Computed values

crystal & symmetry & method & cell volume per atom [A^3/atom] \\
\hline
InNiY & #189 & r²SCAN & 20 \\